First-principles data

According to B2GP-PLYP-D3(BJ)//ωB97X-D3(BJ), the gas-phase ion-pair formation e⁻ + SnF(hmds) → Sn(hmds)⁺ + F⁻ + e⁻ (hmds: bis(trimethylsilyl)amido) (remark: not checked against measurements) has a 0 K thermochemical threshold energy of 7.54 eV.
At the ωB97M-V//ωB97X-D3(BJ) level, the gas-phase dissociative ionization e⁻ + S(NMe2)2 → S(NMe2) + NMe2⁺ (rearranged) + 2 e⁻ (remark: not checked against measurements) shows a 0 K thermochemical threshold energy of 7.82 eV.
At the CCSD(T)//ωB97X-D3(BJ) level, the gas-phase dissociative ionization e⁻ + IrCp(NH3) → IrCp⁺ + NH3 + 2 e⁻ (remark: not checked against measurements) shows a 0 K thermochemical threshold energy of 8.06 eV.
At the r²SCAN-D4//ωB97X-D3(BJ) level, the gas-phase ion-pair formation e⁻ + Ti(OMe)3(OSiMe3) → Ti(OMe)2(OSiMe3)⁺ + OCH3⁻ + e⁻ (remark: not checked against measurements) shows a 0 K thermochemical threshold energy of 9.06 eV.
According to PBE0-D3(BJ)//ωB97X-D3(BJ), the gas-phase dissociative ionization e⁻ + Nb(O)HEt2 → NbHEt2 + O⁺ + 2 e⁻ (remark: not checked against measurements) has a 0 K thermochemical threshold energy of 21.35 eV.
At the CCSD(T)//ωB97X-D3(BJ) level, the gas-phase ion-pair formation e⁻ + ZnEt2(AsH3) → ZnEt(AsH3)⁺ + C2H5⁻ + e⁻ (remark: not checked against measurements) shows a 0 K thermochemical threshold energy of 8.55 eV.
At the CCSD(T)//ωB97X-D3(BJ) level, the gas-phase dissociative ionization e⁻ + Te(NHMe)(NEtMe) → Te(NHMe) + NEtMe⁺ (rearranged) + 2 e⁻ (remark: not checked against measurements) shows a 0 K thermochemical threshold energy of 7.10 eV.
According to PBE0-D3(BJ)//ωB97X-D3(BJ), the EI fragmentation Mn(CF₃)(CO)₅ + e⁻ → [CF₃]⁺ + Mn(CO)₅ + 2e⁻ (gas phase) (remark: not checked against measurements) has a 0 K thermochemical threshold energy of 11.26 eV.
At the CCSD(T)//ωB97X-D3(BJ) level, dissociative electron ionisation of an isolated ReCl₅ molecule into ReCl₄⁺, atomic chlorine and 2 outgoing electrons (remark: not checked against measurements) shows a 0 K thermochemical threshold energy of 10.89 eV.
According to PBE0-D3(BJ)//ωB97X-D3(BJ), the gas-phase ion-pair formation e⁻ + Sc(NMe2)3 → Sc(NMe2)2⁺ + NMe2⁻ + e⁻ (remark: not checked against measurements) has a 0 K thermochemical threshold energy of 8.46 eV.
According to r²SCAN-D4//ωB97X-D3(BJ), the gas-phase dissociative electron attachment e⁻ + SbH(NEtMe)2 → Sb(NEtMe)2 + H⁻ (remark: not checked against measurements) has a 0 K thermochemical threshold energy of 1.91 eV.
According to CCSD(T)//ωB97X-D3(BJ), the gas-phase dissociative ionization e⁻ + GaMe2(OAc) → GaMe(OAc)⁺ + CH3 + 2 e⁻ (remark: not checked against measurements) has a 0 K thermochemical threshold energy of 9.73 eV.
According to r²SCAN-D4//ωB97X-D3(BJ), the gas-phase dissociative electron attachment e⁻ + Co(C2Me2)(CO)2(NO) → Co(C2Me2)(CO)2⁻ + NO (C2Me2: 2-butyne) (remark: not checked against measurements; the double hybrid and the other functionals disagree) has a 0 K thermochemical threshold energy of -0.10 eV.
At the r²SCAN-D4//ωB97X-D3(BJ) level, the gas-phase dissociative electron attachment e⁻ + PH(NEt2)2 → P(NEt2)2⁻ + H (remark: not checked against measurements) shows a 0 K thermochemical threshold energy of 2.53 eV.
At the CCSD(T)//ωB97X-D3(BJ) level, the gas-phase ion-pair formation e⁻ + HfCl4(OH2) → HfCl3(OH2)⁺ + Cl⁻ + e⁻ (remark: not checked against measurements) shows a 0 K thermochemical threshold energy of 7.71 eV.
At the CCSD(T)//ωB97X-D3(BJ) level, SiCl₃OSiCl₂⁻ formation by electron attachment to gas-phase (SiCl₃)₂O with loss of a neutral chlorine atom (parent molecule: hexachlorodisiloxane) (remark: not checked against measurements) shows a 0 K thermochemical threshold energy of 1.78 eV.